DFT results

r2SCAN+rVV10 predicts that Fe grown pseudomorphically on the clean ZrN(100) surface (1 monolayer) has a surface work function of 3.91 eV, a d_min(first layer–N_sub) of 1.94 Å, a first-layer Bader charge per atom of -0.01 e, a surface-layer spin moment per atom, magnitude, from Hirshfeld analysis of 3.38 Bohr magnetons and a top-layer d-band center, εd − EF of -1.55 eV.
rev-vdW-DF2 gives an adlayer of N(CH3)2 on Mo/Si-terminated tetragonal MoSi2(110) (1.25 nm² cell) a work function at an adsorbate density of 3.2 nm⁻² of 3.44 eV, an adsorbate Bader charge, averaged over the adlayer, at 3.2 adsorbates/nm² of -0.55 e, a work function at an adsorbate density of 4.0 nm⁻² of 3.29 eV, an adsorbate Bader charge, averaged over the adlayer, at 4.0 adsorbates/nm² of -0.57 e, a work function at an adsorbate density of 4.8 nm⁻² of 3.25 eV and an adsorbate Bader charge, averaged over the adlayer, at 4.8 adsorbates/nm² of -0.50 e.
PBEsol on rescaled r2SCAN geometries predicts that a suspended (11-20)-oriented film, 0.27 nm in thickness, of hexagonal ruthenium metal in #194 (2 atomic layers) (remark: this method missed its lab check on elements' work functions) has a Φ of 4.59 eV.
rev-vdW-DF2 predicts that Ni/Si-terminated NiSi(111) with an adlayer of C atoms (1.16 nm² cell) (remark: the surface itself rearranges) has a work function at an adsorbate density of 10.4 nm⁻² of 4.84 eV and an adsorbate Bader charge, averaged over the adlayer, at 10.4 adsorbates/nm² of -2.13 e.
rev-vdW-DF2 gives CH adlayer on Si-terminated MnP-type RhSi(011) (b < a < c) (1.58 nm² cell) (remark: the surface itself rearranges) a work function at an adsorbate density of 10.1 nm⁻² of 4.34 eV, an adsorbate Bader charge, averaged over the adlayer, at 10.1 adsorbates/nm² of -1.27 e, a work function at an adsorbate density of 10.7 nm⁻² of 4.22 eV, an adsorbate Bader charge, averaged over the adlayer, at 10.7 adsorbates/nm² of -1.28 e, a work function at an adsorbate density of 11.4 nm⁻² of 4.16 eV and an adsorbate Bader charge, averaged over the adlayer, at 11.4 adsorbates/nm² of -1.25 e.
PBEsol on rescaled r2SCAN geometries predicts that an unsupported Ø 0.76 nm nanowire with [110] axial orientation, made of cubic copper in #225 (10 atoms per repeat) (remark: this method missed its lab check on elements' work functions) has a Φ of 4.63 eV.
rev-vdW-DF2 gives an adlayer of CH3O on Si-terminated TaSi2(10-12) (1.53 nm² cell) (remark: the surface itself rearranges; may be far too high, as forms that rebuild the surface were set aside) a work function at an adsorbate density of 11.8 nm⁻² of 2.64 eV, an adsorbate Bader charge, averaged over the adlayer, at 11.8 adsorbates/nm² of -0.82 e, a work function at an adsorbate density of 13.1 nm⁻² of 2.49 eV, an adsorbate Bader charge, averaged over the adlayer, at 13.1 adsorbates/nm² of -0.83 e, a work function at an adsorbate density of 13.8 nm⁻² of 2.45 eV and an adsorbate Bader charge, averaged over the adlayer, at 13.8 adsorbates/nm² of -0.83 e.
rev-vdW-DF2 predicts that CH₃/Ni(111) (0.85 nm² cell) has a work function at an adsorbate density of 9.4 nm⁻² of 4.32 eV, an adsorbate Bader charge, averaged over the adlayer, at 9.4 adsorbates/nm² of -0.26 e, a work function at an adsorbate density of 10.6 nm⁻² of 4.37 eV and an adsorbate Bader charge, averaged over the adlayer, at 10.6 adsorbates/nm² of -0.25 e.
r2SCAN+rVV10 predicts that a full inhibitor layer of 3-hexyne (bound by hexyne → C6H9* + ½ H2) on clean Pt(111) (1.67 nm² cell, 3.0 molecules per nm²) has a work function (WF) of 3.57 eV.
r2SCAN+rVV10 gives an inhibitor layer of tris(dimethylamino)(methyl)silane (bound by SiMe(NMe2)3 → SiC5H15N2* + C2H6N*) on clean W(110) (1.48 nm² cell, 0.7 molecules per nm²) a work function (WF) of 3.48 eV.
RPBE on rescaled r2SCAN geometries gives an unsupported Ø 0.49 nm nanowire with [111] axial orientation, made of cubic tantalum metal in #229 (3 atoms per repeat) (remark: this method missed its lab check on elements' work functions) a Φ of 3.93 eV.
r2SCAN predicts that an unsupported Ø 0.79 nm nanowire with [001] axial orientation, made of orthorhombic titanium disilicide in #70 (with a the shortest axis and c the longest, 30 atoms per repeat, as Ti10Si20) (remark: this method missed its lab check on elements' work functions; partly reconstructed from the ideal cut; counted from a Fermi level inside its gap) has a Φ of 3.95 eV.
rev-vdW-DF2 predicts that a C2H5C5H4 overlayer on Al–Ni-terminated NiAl(110) (0.94 nm² cell) has a work function at an adsorbate density of 4.3 nm⁻² of 3.61 eV and an adsorbate Bader charge, averaged over the adlayer, at 4.3 adsorbates/nm² of -0.67 e.
r2SCAN+rVV10 predicts that pseudomorphic Os/TiN(111) with 1.0 ML of O substituting for the next N layer (1 monolayer) (remark: an idealized termination) has a surface work function of 4.97 eV, a d_min(first layer–O_sub) of 1.96 Å, a first-layer Bader charge per atom of 0.27 e, a surface-layer spin moment per atom, magnitude, from Hirshfeld analysis of 1.05 Bohr magnetons and a top-layer d-band center, εd − EF of -1.15 eV.
RPBE//r2SCAN+rVV10 predicts that the clean Al(100) surface after uptake of 3.1 H atoms/nm² (1.27 nm² cell) (remark: r2SCAN+rVV10 missed its lab check on level shifts) has a surface work function of 4.19 eV and a ΔWF vs. unmodified surface of -0.05 eV.
r2SCAN+rVV10 gives pseudomorphic Os on W(100) (3 monolayers) (remark: the slab's magnetism may be an artefact) a surface work function of 4.47 eV, a d_min(first layer–W_sub) of 2.66 Å, a first-layer Bader charge per atom of -0.55 e, a surface-layer spin moment per atom, magnitude, from Hirshfeld analysis of 0.19 Bohr magnetons and a top-layer d-band center, εd − EF of -1.95 eV.